ordered TlGaS0.5Se1.5 [No. 156] by PET-OMat-S+D3(BJ) (machine-learned potential) → lowest ω_opt(Γ) (< 0 if imaginary) 16.81 cm^-1
ZnTe (zinc telluride), +2.4% biaxial strain in (001), no Poisson relaxation by bond-order (force field) → lowest ω_opt(Γ) (< 0 if imaginary) 227.0 cm^-1
YSc2N3 (yttrium scandium nitride) [No. 164] by DFT-LDA → lowest ω_opt(Γ) (< 0 if imaginary) 158.1 cm^-1
AlSc4InN6 (aluminum scandium indium nitride) [No. 12] by PET-OMAD-S (machine-learned potential) → lowest ω_opt(Γ) (< 0 if imaginary) 141.5 cm^-1
ordered ZnTe0.5Se0.5 [No. 115], +1% isotropic strain within the (100) plane by DFT (PBE) → lowest ω_opt(Γ) (< 0 if imaginary) 59.76 cm^-1
PbBeS2 (lead beryllium sulfide) [No. 140] by DFT (PBE) → lowest ω_opt(Γ) (< 0 if imaginary) -54.65 cm^-1
KScO2 (potassium scandium oxide) [No. 166], +3% strain along [1-100], no Poisson relaxation by DFT-LDA → lowest ω_opt(Γ) (< 0 if imaginary) 130.0 cm^-1
Na3H6TaO7 [No. 146] by MACE-MPA-0 (machine-learned potential) → lowest ω_opt(Γ) (< 0 if imaginary) 116.6 cm^-1
BiSbSe2Te [No. 160] by PET-OMAD-S+D3(BJ) (machine-learned potential) → lowest ω_opt(Γ) (< 0 if imaginary) 53.35 cm^-1
AgGd2Ge2 (silver gadolinium germanide) [No. 127] by PET-OMat-S (machine-learned potential) → lowest ω_opt(Γ) (< 0 if imaginary) 41.60 cm^-1
InGa2N3 [C222] by GFN1-xTB (tight binding) → lowest ω_opt(Γ) (< 0 if imaginary) 84.69 cm^-1
Li2MgPb [Fm-3m] by r2SCAN meta-GGA → lowest ω_opt(Γ) (< 0 if imaginary) 127.3 cm^-1
TiO2 (titanium oxide) [No. 227] by DFT (PBEsol) (remark: doubtful) → lowest ω_opt(Γ) (< 0 if imaginary) 17.30 cm^-1
TaV3C4 [Pm-3m] by DFT (PBE) → lowest ω_opt(Γ) (< 0 if imaginary) 185.3 cm^-1
Zr3InN4 (zirconium indium nitride) [No. 221] by DFT (PBE) → lowest ω_opt(Γ) (< 0 if imaginary) 134.0 cm^-1
CdCl2 (cadmium chloride) [No. 166], +0.75% isotropic strain within the (0001) plane by PET-OMat-S+D3(BJ) (machine-learned potential) → lowest ω_opt(Γ) (< 0 if imaginary) 125.2 cm^-1
Sr2NiVO6 (strontium nickel vanadium oxide) [No. 123] by PET-OMat-S (machine-learned potential) → lowest ω_opt(Γ) (< 0 if imaginary) -335.7 cm^-1
Cd2ZnSeTe2 [No. 156], +1.5% biaxial strain in (0001), no Poisson relaxation by PET-OMAD-S (machine-learned potential) → lowest ω_opt(Γ) (< 0 if imaginary) 30.71 cm^-1
As5P3O12 [No. 1] by SevenNet-0+D3(BJ) (machine-learned potential) (remark: doubtful: it relaxed to a cell whose proportions differ from the given one's by over 8%) → lowest ω_opt(Γ) (< 0 if imaginary) 16.70 cm^-1
4H-GeC [No. 186] by DFT (PBEsol) → lowest ω_opt(Γ) (< 0 if imaginary) 117.2 cm^-1
WC-type MoN [No. 187] by BLYP → lowest ω_opt(Γ) (< 0 if imaginary) 429.8 cm^-1
K2WO4 (potassium tungsten oxide) [No. 227] by PET-OMat-S (machine-learned potential) → lowest ω_opt(Γ) (< 0 if imaginary) 67.44 cm^-1
hcp Cd [P63/mmc], -2% biaxial strain in the (0001) plane by AM05 → lowest ω_opt(Γ) (< 0 if imaginary) 51.89 cm^-1
intermetallic CoNiIn [No. 156] by PET-OMat-S (machine-learned potential) → lowest ω_opt(Γ) (< 0 if imaginary) 93.44 cm^-1
ReFe2Si [Fm-3m] by SevenNet-0 (machine-learned potential) → lowest ω_opt(Γ) (< 0 if imaginary) 128.8 cm^-1
ordered Ge0.25Si0.75O2 [No. 65], +1.5% isotropic strain within the (010) plane by PET-MAD-S 1.6 (machine-learned potential) → lowest ω_opt(Γ) (< 0 if imaginary) 227.3 cm^-1
Rb4CdAsP [R3m], on the lattice of K4CdAsP by r2SCAN meta-GGA → lowest ω_opt(Γ) (< 0 if imaginary) 33.49 cm^-1
CdZnSe2 [P3m1] by DFT (PBEsol) → lowest ω_opt(Γ) (< 0 if imaginary) 29.78 cm^-1
Li2TiMoO6 (lithium titanium molybdenum oxide) [No. 146] by CHGNet 0.3.0 (machine-learned potential) → lowest ω_opt(Γ) (< 0 if imaginary) 142.0 cm^-1
NiAs-type NiTe, -1% isotropic strain within the (0001) plane by DFT (PBEsol) → lowest ω_opt(Γ) (< 0 if imaginary) 112.4 cm^-1
Zn2SiO4 [No. 139] by rigid-ion Morse (force field) → lowest ω_opt(Γ) (< 0 if imaginary) -143.9 cm^-1
CdS [P63mc], at 1 GPa by DFT (PBE) → lowest ω_opt(Γ) (< 0 if imaginary) 33.36 cm^-1